Calculated properties

Q: What does r²SCAN+rVV10 give for the reaction AlBr* + F* + SiBr4(g) → AlBr2* + SiFBr3(g) at a top Al atom (originally bonded to 3 F and 3 O) on fluorinated (0001)-oriented alpha-phase Al₂O₃, fluorine areal density 10.2×10¹⁴ cm⁻² (in a rebuilt form of the surface, 1.37 nm² cell) (remark: not checked against measurements; the surface has many rebuilt forms, and lower ones may exist)?
A: The reaction energy of the ligand's uptake is -0.04 eV.

Task: estimate the r²SCAN+rVV10 result for the etch step *TaBr2 + *Br → TaBr3(g) (the Ta is an adatom, and takes Br from the terrace) on Ta(110) whose terrace holds 3.3 Br atoms per nm² (1.23 nm² cell) (remark: not checked against measurements; other bonds change too; the open-shell product is less sure).
Answer: reaction energy (to the separated products) 5.81 eV, desorption energy of the gaseous product 4.95 eV and desorption energy of the gaseous product (from its lowest adsorbed form found) 5.62 eV

Task: estimate the detailed balance with unit sticking on r²SCAN+rVV10//rev-vdW-DF2 result for Al(CH3CH(CH2)CH3)2(hfac) adsorbed on Al/Cu-terminated θ-CuAl2(101) (hfac: hexafluoroacetylacetonate) (remark: the same calculation in rev-vdW-DF2 missed its lab check on binding energies; the surface itself rearranges).
Answer: log10 of the desorption rate constant in s⁻¹ (200 °C) -2.1, log10 of the desorption rate constant in s⁻¹ (300 °C) 1.8 and log10 of the desorption rate constant in s⁻¹ (400 °C) 4.5

Task: estimate the optB88-vdW//rev-vdW-DF2 result for the reaction AlH3(N(CH3)3)* → AlH2(N(CH3)3)* + H* on Mo(110) precovered with 2.3 acac per nm² (1.75 nm² cell, acac: acetylacetonate) (remark: the same calculation in rev-vdW-DF2 missed its lab check on clean surfaces' barriers; the layer has a lower arrangement that the search missed; the clean surface's cell may differ in width).
Answer: energy of the transition state less that on the clean surface, both relative to the gas 0.72 eV

Task: estimate the r2SCAN result for an extra Br atom in amorphous Ta2N (in one cell, at the most stable site, with nearby atoms Ta 2.50, Ta 2.74, Ta 2.75, N 2.87, N 2.87, Ta 2.90, Ta 2.91, Ta 2.92 Å away, without zero-point energy) (remark: not checked against measurements; a most stable site has a host atom moved to another place, and a lower one may have been missed; a learned potential made the glass).
Answer: solution energy at the most stable site (per atom, from Br2 gas) 0.44 eV

Q: What does r2SCAN give for an O atom (bonded to 2 In and 1 Ga; 3.03 Å from the defect) at an O vacancy holding one H (charge +1; as H on metal; the missing O was bonded to 1 In and 2 Ga; nearest metals Ga at 1.8 Å, In at 1.9 Å, Ga at 2.8 Å, Ga at 3.3 Å and Ga at 3.4 Å) in amorphous In-Ga-Zn oxide (In:Ga:Zn = 2:3:1) (remark: such values missed their lab check; a learned potential made the glass)?
A: The quadrupole coupling C_Q of ¹⁷O is 4.84 MHz and the field-gradient asymmetry η is 0.48.

Q: What does DD-PBE0 on HSE06 geometries give for a gold atom occupying a gallium lattice site (Au_{Ga}) in zinc-blende gallium(III) phosphide (charge +1, spin 3/2, about Td symmetry, nucleus: P with 4 Ga at 2.36 to 2.37 Å, 5.95 Å from the atom with the most spin, mean of 12 alike) (remark: the ground state is unsure)?
A: The net spin on the atom (in its Voronoi cell) is 0.041 electrons.

Q: What does optB88-vdW//rev-vdW-DF2 give for the reaction ZrCp2Cl2* + AlH2* → ZrCp2Cl* + AlH2Cl* on Al-terminated D023-ZrAl3(110) (remark: this method puts whole depositions too far uphill)?
A: The reaction energy (each species adsorbed separately) is -0.67 eV.

Q: What does PBE0-D3(BJ)/SMD//B3LYP-D4 with no outer waters give for the aqueous conversion of [Fe(C4H2O4)(H2O)4]⁺ (octahedral, sextet, ligand bound by 2 carboxyl O) to [Fe(C4H3O4)(OH)(H2O)3]⁺ (octahedral, sextet, ligand bound by 2 carboxyl O, protonated at carboxyl O) (balanced by liquid water; ligand, in any protonation state: maleate) (remark: not checked against measurements)?
A: The standard Gibbs energy change at 25 °C is 10.6 kJ/mol.

Q: What does HSE06 give for a tantalum atom occupying an antimony lattice site (Ta_{Sb}) in stibnite antimony(III) sulfide (space group #62) (on the 4c site with 5 S neighbours at a mean 2.70 Å)?
A: The distance from the Ta atom to its nearest neighbour, S (charge +2) is 2.33 Å, the displacement of the Ta atom from the lattice site (charge +2) is 0.26 Å, the distance from the Ta atom to its nearest neighbour, S (charge +1) is 2.43 Å, the displacement of the Ta atom from the lattice site (charge +1) is 0.23 Å, the distance from the Ta atom to its nearest neighbour, S (charge -1) is 2.36 Å and the displacement of the Ta atom from the lattice site (charge -1) is 0.26 Å.

Task: estimate the r²SCAN+rVV10 result for the reaction ZnEt* → Zn* + Et* (further dissociation; following ZnEt2 → ZnEt* + Et*; the grafted Zn is bonded to one Ge of the surface) on bare Ge(100), with buckled dimers (p(2×2)) (1.28 nm² cell).
Answer: zero-point correction to the activation barrier -0.02 eV and zero-point correction to the reaction energy 0.02 eV

Q: What does PBEsol give for polar orthorhombic (Pca21) HfO₂ with La on 9.38% of the cation sites and V on 9.38% of the cation sites (stress-free, one quasi-random Hf26La3V3O64 cell) (remark: not checked against measurements; the polar phase is strongly distorted)?
A: The Hill bulk modulus is 112 GPa and the Hill shear modulus is 59 GPa.

Task: estimate the r²SCAN+rVV10 result for a 4-atom tin nucleus on the surface of monolayer MoSe₂ (lowest form found, unreacted with the surface) (remark: this method missed its lab check; a much lower form may have been missed; the heaped form may be barely stable, or a saddle; the flat form isn't level).
Answer: binding energy per atom against isolated adatoms (positive if bound) 1.40 eV, energy to detach one atom as an isolated adatom 2.16 eV, binding energy per atom against free atoms (positive if bound) 2.52 eV and energy to split into adsorbed clusters of 2 and 2 atoms 2.43 eV

Q: What does PBEsol ΔSCF on r²SCAN+rVV10 geometries give for a surface Ru atom (bonded to H and 9 Ru, and to Ru of the adsorbate; 1.2 Å below the adsorbate-free surface's top heavy atom) beside intact adsorbed (benzene)(1,3-cyclohexadiene)ruthenium on Ru(0001) surface with a 1/4 ML p(2×2) oxygen adlayer in hcp hollow sites (coverage 0.99 per nm²) (remark: its lab check passed, but had no case like this; partly dissociated, with a bond stretched by over 18%; at best metastable, as a reacted form is lower)?
A: The core-level Ru 3d5/2 binding energy (from the Fermi level, calibrated to one measured line) is 279.56 eV and the core-level Ru 3d5/2 binding-energy shift (relative to the substrate's own line) is -0.44 eV.

Q: What does r2SCAN give for iridium at an interstitial site (Irᵢ) in wurtzite gallium(III) nitride (space group #186) (charge -1, atom: Ga with 2 N at 1.86 to 1.90 Å and 1 Ir at 2.19 Å, 2.2 Å from the defect)?
A: The Bader charge of Ga (ground state) is 1.22 e and the change in the Bader charge of Ga (from the perfect crystal) is -0.39 e.

Task: estimate the LC-ωPBE-D3(BJ)/SMD//B3LYP-D4 result for the aqueous cleavage of the Si-N bond of Si(OH)3-NHSi(OH)3 (a cluster model of silicon nitride) by HF with H3PO4 (3 further explicit waters, etchant at 1 mol/L, its parts already together, associative path) (remark: this method missed its lab check; rough, as its top isn't a saddle; ωB97M-V's Si-N barriers are far below those from measured etch rates).
Answer: Gibbs energy barrier at 25 °C (largest rise from the reactants or any minimum reached first) 28.5 kJ/mol and log10 of the Eyring rate per bond in s⁻¹ (25 °C, 1 mol/L of preassociated etchant) 7.8

Task: estimate the rev-vdW-DF2 result for the reaction Rh(EtCp)(CO)2* → Rh(cyclo[C(CHCH3)CHCHCHCH])(CO)2* + H* on Rh(111) precovered with 10.2 H per nm² (1.57 nm² cell) (remark: this method missed its lab check on clean surfaces' barriers).
Answer: activation barrier from the adsorbed reactant 0.56 eV, energy of the transition state relative to the gas-phase reactant -2.55 eV and energy of the transition state less that on the clean surface, both relative to the gas 0.30 eV

Task: estimate the r²SCAN ΔSCF on r²SCAN+rVV10 geometries result for an F atom (bonded to C, and to Ti of the surface; F-C 1.57 Å, F-surface Ti 2.10 Å; one of 2 alike) of intact adsorbed hexafluorobutadiene on bare C54-TiSi2(001) (coverage 0.64 per nm²) (remark: not checked against measurements; the thin slab distorts; the surface is metastable, as it has a lower form; at best metastable, as a reacted form is lower).
Answer: core-level F 1s binding-energy shift (relative to F bonded to C in gaseous C4F6, a mean over 2 such atoms, after adding the adsorbate-free surface's work function) -4.85 eV, initial-state part of the F 1s shift (relative to F bonded to C in gaseous C4F6, a mean over 2 such atoms, after adding the adsorbate-free surface's work function) -0.76 eV and final-state (screening) part of the F 1s shift (relative to F bonded to C in gaseous C4F6, a mean over 2 such atoms, after adding the adsorbate-free surface's work function) -4.09 eV

Task: estimate the harmonic transition-state theory on r²SCAN+rVV10//rev-vdW-DF2 result for N₂H₄* → 2 NH₂* on Cp-precovered Ir(211) (1.6 Cp/nm²) (1.82 nm² cell) (remark: the same calculation in rev-vdW-DF2 missed its lab check on clean surfaces' barriers).
Answer: log10 of the forward rate constant in s⁻¹ (200 °C) 11.3, log10 of the forward rate constant in s⁻¹ (300 °C) 11.7, log10 of the forward rate constant in s⁻¹ (400 °C) 12.0 and log10 of the backward rate constant in s⁻¹ (300 °C, per site at unit coverages) -12.0

Q: What does HSE06 give for oxygen interstitial (O_i) in amorphous In-Zn oxide with In:Zn = 5:1 (at a site where it rests at charge 0 as a peroxide ion, with O bonded to Zn at 1.95 Å, In at 2.36 Å, and O bonded to Zn at 2.12 Å, In at 2.15 Å) (remark: a learned potential made the glass; not checked against measurements, and a related check on crystals missed; a single hole may be bound too weakly; one site in one model; includes a lasting rearrangement of the glass)?
A: The transition level below conduction band (0/-1) is -0.11 eV and the transition level above valence band (0/-1) is 2.02 eV.

Q: What does r²SCAN with HSE06 band edges give for tantalum at an interstitial site (Taᵢ) in InAl₃As₄ (space group #215) (an ordered alloy) (remark: a lower state may be missing)?
A: The zero phonon line (hole capture at charge +1) is 1.10 eV, the relaxation energy (hole capture at charge +1) is 0.18 eV, the mean phonon energy (hole capture at charge +1) is 30 meV, the lower bound on the Huang Rhys factor (hole capture at charge +1) is 6.1, the classical barrier to nonradiative capture (hole capture at charge +1) is 1.16 eV and the emission width at 300 K (hole capture at charge +1) is 0.24 eV.

Q: What does transition-state theory with Eckart tunneling on ωB97M-V//ωB97X-D3(BJ) give for the gas-phase reaction of Ta(N(CH₃)₂)5 with SiH₂Cl₂ to form Ta(N(CH₃)₂)4(SiHCl₂) and HN(CH₃)₂ (remark: not checked against measurements)?
A: The log10 of the rate constant in cm³ molecule⁻¹ s⁻¹ (100 °C, high-pressure limit) is -28.1, the log10 of the rate constant in cm³ molecule⁻¹ s⁻¹ (200 °C, high-pressure limit) is -25.6, the log10 of the rate constant in cm³ molecule⁻¹ s⁻¹ (300 °C, high-pressure limit) is -24.0 and the log10 of the rate constant in cm³ molecule⁻¹ s⁻¹ (400 °C, high-pressure limit) is -22.8.

Q: What does PBEsol on rescaled r²SCAN geometries give for a freestanding 3.94 nm (0001) film of Ti (titanium) (space group #194) (17 atomic layers) (remark: not checked against measurements)?
A: The excess energy over the bulk crystal (0 K) is 0.116 eV/atom and the excess energy per nominal surface area (0 K) is 2.17 J/m².

Q: What does PBEsol give for the band of the O-H stretch of weakly hydrogen-bonded OH bonded to Si (the higher in wavenumber of 2 such; 3 modes per cell) at the reacting site before the step O-H* + HfI4 → O-HfI3* + HI on α-cristobalite SiO2(101) with 4.9 single silanols per nm² (1.6 nm² cell) (remark: not checked against measurements)?
A: The infrared intensity (per cell, field normal to the surface) is 4.5 km/mol.

Task: estimate the transition-state theory with Eckart tunneling on PBE0-D3(BJ)//ωB97X-D3(BJ) result for the gas-phase ligand-exchange reaction WH₃Br₂ + SiH₄ → WH₄Br + SiH₃Br (remark: not checked against measurements; strong spin-orbit coupling is left out).
Answer: log10 of the rate constant in cm³ molecule⁻¹ s⁻¹ (100 °C, high-pressure limit) -20.6, log10 of the rate constant in cm³ molecule⁻¹ s⁻¹ (200 °C, high-pressure limit) -19.2, log10 of the rate constant in cm³ molecule⁻¹ s⁻¹ (300 °C, high-pressure limit) -18.2 and log10 of the rate constant in cm³ molecule⁻¹ s⁻¹ (400 °C, high-pressure limit) -17.4

Task: estimate the r²SCAN on r²SCAN+rVV10 geometries result for the reaction Al-O + H2O → Al-OH + H-O of one molecule with one Al-O bond in amorphous LaAlO3 (at one 1.71 Å bond picked for a low transition state, with the attacked Al bonded to 4 O, and the leaving O to 1 Al and 2 La at angles of 128° and 130° to the bond) (remark: barely checked against measurements; a learned potential made the glass; other bonds change too; probably about 0.2 eV too low, to judge by coupled cluster on molecules; the search is unsure in glasses with a metal; the attacked bond doesn't fully break; includes a lasting rearrangement of the glass).
Answer: transition-state energy (relative to the free gas and the empty glass) 0.25 eV

Task: estimate the HSE06 result for Mg on Ga's site next to S on As's site in zinc-blende GaAs (space group F-43m) (in its lowest form at each charge).
Answer: relaxation volume (charge 0) 2.3 Å³, slope of the formation energy with tensile biaxial strain in the (001) plane (charge 0) -12 meV/%, slope of the formation energy with tensile strain under uniaxial stress along [110] (charge 0, minimum over orientations) -6 meV/% and slope of the formation energy with tensile strain under uniaxial stress along [110] (charge 0, maximum over orientations) -5 meV/%

Task: estimate the r²SCAN+rVV10 result for an isolated Fe adatom on NH-terminated TiN(111) (1 ML NH on the sites of the next N layer) (unreacted with the surface) (remark: this method missed its lab check; rests on an intact structure that is metastable against reacting with the surface; an idealized termination).
Answer: binding energy against the free atom (positive if bound) 2.87 eV

Q: What does BEEF-vdW on rescaled rev-vdW-DF2 geometries give for inward diffusion of C at the Al-terminated γ-TiAl(110) surface (indices of the four-atom cell, 1.5 C atoms/nm², from its most stable site on the surface to that up to 2.15 Å deep) (remark: not checked against measurements)?
A: The overall barrier (without zero-point energy) is 1.40 eV.

Task: estimate the r²SCAN-D4//ωB97X-D3(BJ) result for the gas-phase ligand exchange Ga(CH3)3 + SiF4 → Ga(CH3)2F + SiF3CH3 (remark: not checked against measurements).
Answer: reaction enthalpy at 298 K -3.3 kJ/mol

Task: estimate the r²SCAN+rVV10 on rev-vdW-DF2 geometries result for an ordered monolayer of the silanetriol C4H12O3Si (O-H* + R-Si(OH)3 → O-Si(OH)2R* + H2O, R = butyl) on hydroxylated (-111) surface of monoclinic HfO₂, with 2.3 terminal and 2.3 bridging OH per square nanometre (remark: not checked against measurements; the silanes aren't cross-linked; a small difference, which magnifies errors; at one density or more, protons moved, so the layer isn't quite the equation's product; at one density or more, includes a rearrangement of the surface).
Answer: reaction energy per added molecule (on going from 2.29 to 4.58 per nm², negative if favourable) -1.0 eV

Q: What does optB88-vdW//rev-vdW-DF2 give for the reaction Ti(CH3CH(CH3)O)* → Ti(CH3CH(CH2)O)* + H* on Si/Ti-terminated Ti5Si3(0001) (remark: this method puts whole depositions too far uphill; the program warned about an electronic state)?
A: The reaction energy (each species adsorbed separately) is -1.46 eV.